Computed values

Task: estimate the r²SCAN+rVV10 result for the band of the C-C stretch of CH2 bonded to C and Si (mixed with the C-C stretch of CH3 bonded to C; rock of CH3 bonded to C; one mode per cell) at the reacting site after the step O-H* + Si(nPr)(OMe)3 → O-Si(nPr)(OMe)2* + MeOH on amorphous SiO2 with 4.1 OH per nm² (1.5 nm² cell) (remark: not checked against measurements; one small patch, and a learned potential made the glass; the product may have lower forms).
Answer: I_IR per cell (E ⊥ surface) 4.4 km/mol

Q: What does PBEsol ΔSCF on r²SCAN+rVV10 geometries give for a surface W atom (bonded to 10 W, and to W and Cl of the adsorbate; 0.1 Å above the adsorbate-free surface's top heavy atom; one of 4 alike) beside the adsorbed product of the step WCl4* → WCl3* + Cl* (earlier: WCl5 dissociates at its bond to Cl) on adsorbate-free W (110) facet (surface coverage 0.88 nm⁻²) (remark: its lab check passed, but had no case like this; the product may have lower forms)?
A: The W 4f7/2 core-level binding energy (CLBE, Fermi-level reference, aligned to one measured peak) is 31.22 eV and the tungsten 4f7/2 core-electron binding energy shift (ΔCEBE) from the same level in the substrate is -0.18 eV.

Task: estimate the r²SCAN on HSE06 geometries result for vanadium replacing Al in α-aluminum oxide (charge +1, spin 1/2, about C1 symmetry, nucleus: O with 3 Al at 1.87 to 2.00 Å and 1 V at 2.00 Å, 2.0 Å from the atom with the most spin).
Answer: oxygen-17 quadrupole coupling constant (QCC) 2.71 MHz and atomic spin population (Voronoi partitioning) 0.016 electrons

Q: What does RPBE give for an isolated Ni adatom on Mo(110) under 3% biaxial compressive strain (remark: the same calculation in r2SCAN+rVV10 missed its lab check on metal adatoms)?
A: The atomic adsorption energy with respect to the isolated atom (negative means binding) is -4.103 eV.

Task: estimate the HSE06 result for K replacing Ga in beta-gallium(III) oxide (C2/m) (charge -1, spin 1/2, on the Ga site with 6 O at a mean 2.00 Å, about C1 symmetry, nucleus: O with 3 Ga at 1.85 to 1.97 Å, 2.5 Å from the atom with the most spin) (remark: this charge is never the stable one).
Answer: isotropic ¹⁷O HFCC -33.4 MHz, anisotropic ¹⁷O hyperfine coupling constant b (A∥ = a + 2b) -20.8 MHz, oxygen-17 quadrupole coupling constant (QCC) 3.35 MHz, η_Q 0.61, atomic spin population (Voronoi partitioning) 0.119 electrons and s-projected spin magnetization within the atom's PAW sphere 0.005 electrons

Task: estimate the B2GP-PLYP-D3(BJ)//ωB97X-D3(BJ) result for the gas-phase dissociation V(NtBu)Br3 → V(NtBu)Br2 + Br (remark: not checked against measurements; the double hybrid and the other functionals disagree; spin-contaminated).
Answer: BDE(0 K) 4.37 eV

Q: What does r²SCAN+rVV10 on rev-vdW-DF2 geometries give for an ordered monolayer of the phosphonic acid C10H6F17O3P (R-PO(OH)2 → RPO3H* + ½ H2, R = 1H,1H,2H,2H-perfluorodecyl) on Ti(0001) (clean surface) (2.69 molecules/nm², 1 per cell) (remark: this kind of calculation missed its lab check; r2SCAN+rVV10's magnetism here may be an artefact; such changes were mostly too negative; a packing that reacted further is lower, so the layer may not last; without spin, though the layer may be magnetic)?
A: The work-function modification Δϕ due to the coating is -1.11 eV.

Task: estimate the r²SCAN+rVV10 result for acetone adsorbed on Si(111), with one H on each top Si atom (undissociated, 0.87 molecules/nm²) (remark: at best metastable, as a reacted form is lower in r2SCAN+rVV10).
Answer: deformation energy of the substrate 0.00 eV, adsorbate strain energy (distortion/interaction analysis) 0.00 eV, interaction energy (E_int) of the distorted fragments, adsorbate and surface -0.23 eV and nonlocal vdW term of the adsorption energy -0.17 eV

Q: What does HSE06 on r²SCAN geometries give for an O atom (bonded to 4 Ga at 1.83 to 2.23 Å) in indium gallium oxide (amorphous, 1 In per 5 Ga) (quenched structure 5, no defects) (remark: such values missed their lab check; a learned potential made the glass)?
A: The ¹⁷O C_Q is -4.77 MHz.

Q: What does PBEsol ΔSCF on r²SCAN+rVV10 geometries give for a C atom (in C14H18Ru; bonded to H, 2 C and Ru; one of 4 alike) of reacted Ru(EtCp)2 (rearranged) on adsorbate-free Ru (0001) facet (surface coverage 0.99 nm⁻²) (remark: its lab check passed, but had no case like this; other products may be lower)?
A: The C 1s core-level binding energy (CLBE, Fermi-level reference, aligned to one measured peak) is 284.53 eV.

Task: estimate the HSE06 result for interstitial C near the interface of Al2O3 on 4H-SiC(0001) (4.0 Å into the amorphous Al2O3 from interface 2, the C face, (000-1), of 4H-SiC against Al2O3, bonded to 1 Al + 2 O at charge +2, bonded to 5 Al at charge -4, Fermi level at the VBM of 4H-SiC, against graphite) (remark: one site in one model; includes a wider rearrangement of the stack; its depth differs with its charge; not checked against measurements).
Answer: ΔE_f, charge state -3 10.45 eV

Q: What does r²SCAN on r²SCAN+rVV10 geometries give for a C atom (in C2H6ClSi; bonded to 3 H and Si; one of 2 alike) of reacted SiMe2Cl2 (split into C2H6ClSi (on Ti) and Cl (on Ti)) on bare TiN(100) (coverage 0.86 per nm²) (remark: other products may be lower; the hole is probably overscreened in this small cell)?
A: The q_Bader(C) with the core hole (hole charge included) is -1.39 e and the screening electrons gained by the adsorbate with the core hole (Bader count, which overstates charge transfer) is 0.48.

Q: What does HSE06 give for a C-on-Si antisite complexed with a C-on-Si antisite in 4H-silicon carbide (P6_3mc) (ground-state structure at each charge state q) (remark: not checked against measurements)?
A: The thermodynamic transition level ε(+2/+1) relative to the valence band maximum at a hydrostatic volumetric strain of +1.5% is 0.185 eV, the Fermi level above E_V at which the stable charge state changes between +2 and +1, with +2% biaxial strain in the (001) plane is 0.172 eV, the (+2/+1) charge transition level above the VBM at -1% strain under uniaxial stress along [100], most favorable defect orientation is 0.097 eV and the (+2/+1) charge transition level above the VBM at +1% strain under uniaxial stress along [100], most favorable defect orientation is 0.157 eV.

Task: estimate the HSE06 result for La replacing Hf in m-hafnia (charge +2, spin 3/2, about C1 symmetry, nucleus: Hf with 7 O at 2.00 to 2.31 Å, 7.45 Å from the atom with the most spin) (remark: a lower, rearranged state exists; the isotropic part lacks core polarization).
Answer: smallest-magnitude principal value of the ¹⁷⁷Hf hyperfine tensor -7.21 MHz, intermediate-magnitude principal value of the ¹⁷⁷Hf hyperfine tensor -8.03 MHz and ¹⁷⁷Hf A-tensor eigenvalue of largest magnitude -8.76 MHz

Q: What does r²SCAN+rVV10 give for nonpolar layered hexagonal Al0.75Sc0.25N with its layers held flat and calcium substituting for 2.08% of the cations and oxygen for 2.08% of the anions (zero external stress, random alloy modelled by one Al35Sc12CaN47O SQS)?
A: The average AIM (Bader) charge of Al is 2.51 e, the average AIM (Bader) charge of Sc is 1.88 e, the average AIM (Bader) charge of Ca is 1.40 e, the average AIM (Bader) charge of N is -2.35 e and the average AIM (Bader) charge of O is -1.60 e.

Q: What does r²SCAN ΔSCF on r²SCAN+rVV10 geometries give for an F atom (in F4W; bonded to W; one of 4 alike) of reacted WF6 (split into F4W (on N) and 2 × F (on Si)) on bare β-Si3N4 (10-10) surface (surface coverage 0.76 nm⁻²) (remark: not checked against measurements; other products may be lower)?
A: The initial-state term of ΔE_B(F 1s) relative to F attached to W in WF6 gas is -0.99 eV.

Q: What does r²SCAN+rVV10 give for monoclinic (P21/c) ZrO2 with N on 1.56% of the anion sites and H on 1.56% of the anion sites (stress-free, Zr32O62NH cell)?
A: The mean static k value at fixed strain is 19.6, the lowest eigenvalue of the clamped static dielectric tensor is 16.3, the middle eigenvalue of the static dielectric tensor at fixed strain is 20.7 and the ε_max^S (static, largest principal value) is 21.9.

Q: What does rev-vdW-DF2 give for the reaction Ti(N(CH3)2)3(Cp)* → Ti(CH3NCH2)(N(CH3)2)2(Cp)* + H* on Si/Ti-terminated C54-TiSi2(131) (axes a < b < c) (remark: the barrier may be too low, as DFT didn't follow the whole path)?
A: The C-H separation at the saddle point for the dissociating bond is 1.83 Å, the magnitude of the imaginary frequency at the transition state in the rigid-slab approximation is 502 cm⁻¹, the net Bader charge of the adsorbate at the transition state is -0.76 e and the zero-point energy correction to the forward activation energy is -0.21 eV.

Q: What does r²SCAN give for Bi replacing Mg in magnesium aluminate spinel?
A: The unpaired-spin count for q = +3 is 0.0, the unpaired-spin count for q = +2 is 1, the unpaired-spin count for q = +1 is 0.0, the unpaired-spin count for q = 0 is 1, the unpaired-spin count for q = -1 is 0.0 and the m_loc(Bi), q = +2, PAW-sphere projection is 0.09 μ_B.

Task: estimate the PBEsol on HSE06 geometries result for Ta replacing Ga in zinc-blende gallium arsenide (charge +1, spin 1/2, about D2d symmetry, nucleus: Ga with 4 As at 2.44 to 2.48 Å, 4.05 Å from the atom with the most spin, mean of 8 alike).
Answer: atomic spin population (Voronoi partitioning) 0.018 electrons

Task: estimate the HSE06 on r²SCAN geometries result for an O atom (bonded to 1 Ga and 3 Zn; 3.05 Å from the defect) at an O vacancy holding one H (charge -1; as H on metal; the missing O was bonded to 1 Ga and 3 Zn; nearest metals Ga at 1.8 Å, Zn at 2.1 Å, Zn at 2.2 Å, Zn at 2.8 Å and Zn at 3.2 Å) in amorphous Ga-Zn oxide (Ga:Zn = 1:2) (remark: such values missed their lab check; a learned potential made the glass; metals trap two of the electrons, and in HSE06 such forms are almost never as stable as charge +1).
Answer: ¹⁷O C_Q -3.22 MHz

Q: What does r²SCAN-D4//ωB97X-D3(BJ) give for the gas-phase protolysis Co(acac)2 + H2O2 → Co(acac)(OOH) + Hacac (Hacac: acetylacetone (enol), acac: acetylacetonate) (remark: the same calculation in ωB97M-V missed its lab check on transition metals' reaction enthalpies)?
A: The molar reaction enthalpy Δ_rH at T = 298 K is 87.7 kJ/mol.

Task: estimate the ωB97M-V//ωB97X-D3(BJ) result for the product complex of the gas-phase ligand exchange Ni(tmeda)Cl2 + SiH2I2 → Ni(tmeda)ClI + SiH2ClI (triplet; tmeda: tetramethylethylenediamine) (remark: not checked against measurements).
Answer: enthalpy relative to the separated reactants at 298 K -55.1 kJ/mol

Task: estimate the r²SCAN result for C replacing O complexed with Y replacing Zr in monoclinic zirconium dioxide (P2_1/c) (charge +2, at a 3-fold site of O, C1 symmetry, atom: the defect's C, with 2 O, 2 Zr and 1 Y as neighbours).
Answer: ω_E (stiffest axis, all other atoms clamped) 880 cm⁻¹, Einstein-oscillator wavenumber ν̃_E for one atom vibrating along its second-stiffest axis in an otherwise rigid lattice 768 cm⁻¹ and Einstein wavenumber along the softest principal axis (all other atoms fixed) 452 cm⁻¹

Q: What does rev-vdW-DF2 give for the atomic N adsorbate on the Al-terminated Al3Ta (110) facet (N coverage 4.3 atoms/nm² (3 per cell), most weakly bound adatom at its most stable site, the rest staying adsorbed)?
A: The maximum displacement of a substrate atom due to all N atoms in the supercell is 0.60 Å and the host-lattice strain energy per cell due to all N atoms is 2.11 eV.

Task: estimate the r²SCAN+rVV10 result for the reaction Si-O + H2 → Si-H + H-O of one molecule with one Si-O bond in a-Hf2Si2O5N2 (at one 1.66 Å bond picked as typical, with the attacked Si bonded to 2 O and 2 N, and the leaving O to 1 Si and 2 Hf at angles of 92° and 97° to the bond, at the transition state) (remark: a learned potential made the glass; other bonds change too; the highest of 2 saddles).
Answer: attacked-Si Bader charge 3.12 e, Bader charge of the leaving oxygen -1.45 e, Bader charge on the attacking H atom of the molecule -0.66 e and transferred-H Bader charge 0.56 e

Q: What does harmonic transition-state theory on rev-vdW-DF2 give for splitting of Ru(C2H5)Cl(CO)3* into RuCl(CO)3* + C2H5* on the mixed aluminum/ruthenium-terminated RuAl(110) surface (remark: this method missed its lab check on barriers; a ligand is bound by another atom than usual)?
A: The log₁₀ of the forward rate constant k_f (s⁻¹) at 200 °C is -3.6, the log₁₀ of the forward rate constant k_f (s⁻¹) at 300 °C is -0.7 and the log₁₀ of the forward rate constant k_f (s⁻¹) at 400 °C is 1.4.

Q: What does HSE06 ΔSCF give for a Ge atom (bonded to 3 Si at 2.40 to 2.69 Å and 1 Ge at 2.45 Å; 3.5 Å from the defect's centre; 4.7 Å into the Si0.5Ge0.5 from the interface) at a Ge vacancy (charge -2; 2.1 Å into the Si0.5Ge0.5 from the interface) in a stack of coherent Si0.5Ge0.5/Si(001) heterostructure with Si0.5Ge0.5 strained to the substrate (remark: atoms' shifts narrowly missed their lab check; one small model of the interface)?
A: The Ge 2p binding energy shift referenced to the average in the interior of defect-free Si0.5Ge0.5 is -0.90 eV.

Q: What does PBEsol on HSE06 geometries give for an interstitial Au atom in alpha-gallium nitride (charge +2, spin 1/2, about Cs symmetry, nucleus: Ga with 4 N at 1.89 to 1.93 Å, 1.89 Å from the atom with the most spin, mean of 2 alike)?
A: The ⁶⁹Ga quadrupole coupling constant is 19.5 MHz and the atomic spin population (Voronoi partitioning) is -0.001 electrons.

Task: estimate the r²SCAN+rVV10 result for Rh on Al's site in AlSb (F-43m) (remark: the spin is unsure).
Answer: unpaired-spin count for q = +2 0.0, unpaired-spin count for q = +1 1 and m_loc(Rh), q = +1, PAW-sphere projection 0.42 μ_B

Task: estimate the PBEsol on HSE06 geometries result for Os replacing Ti in antiferrodistortive STO (charge +3, spin 1/2, about C1 symmetry, nucleus: O with 1 Os at 1.82 Å, 1 Ti at 2.22 Å and 2 Sr at 2.77 to 2.82 Å, 1.82 Å from the atom with the most spin) (remark: some of the distortion may be the host's own).
Answer: isotropic ¹⁷O HFCC 0.73 MHz, anisotropic ¹⁷O hyperfine coupling constant b (A∥ = a + 2b) -1.47 MHz, oxygen-17 quadrupole coupling constant (QCC) -0.98 MHz and atomic spin population (Voronoi partitioning) -0.015 electrons

Task: estimate the r²SCAN+rVV10 result for SiMe2(NMe2)2 adsorbed on bare hexagonal La2O3(0001) (coverage 0.83 per nm², intact) (remark: not checked against measurements).
Answer: energy of adsorption, negative when adsorption is favorable -1.15 eV